DFT results

C18H20N4O8 (P-1) by r²SCAN+rVV10 -> formation energy -0.40 eV/atom
Cs2OsBr2Cl4 (I4/mmm) by r²SCAN+rVV10 -> formation energy -1.42 eV/atom
Ba12Au6N (R-3) by r2SCAN meta-GGA -> formation energy -0.59 eV/atom
C9H20Cl2O4Ti (P-1) by r²SCAN+rVV10 -> formation energy -0.57 eV/atom
EuScAs (I4/mmm) by r2SCAN meta-GGA -> formation energy -1.17 eV/atom
LaSc2Au3 intermetallic (P4/mmm) by r2SCAN meta-GGA -> formation energy -0.84 eV/atom
cesium copper plutonium chloride (CsCuPuCl6) (C2) by r²SCAN+rVV10 -> formation energy -1.87 eV/atom
Mg8PdAu2 (Immm) by r2SCAN meta-GGA -> formation energy -0.42 eV/atom
Rb2ZnSeS (P21/m) by r²SCAN+rVV10 -> formation energy -1.13 eV/atom
PmTeCl (P4/nmm) by r²SCAN+rVV10 -> formation energy -2.21 eV/atom
palladium platinum antimonide (PdPt4Sb2) (P4/mmm) by r2SCAN meta-GGA -> formation energy -0.28 eV/atom
sodium lithium uranium selenide (Na3LiU2Se6) (C2/m) by r²SCAN+rVV10 -> formation energy -1.52 eV/atom